Q: What does r2SCAN give for Mo6VW [P4/mmm]?
A: The intrinsic resistivity at 300 K is 6.6 μΩ-cm.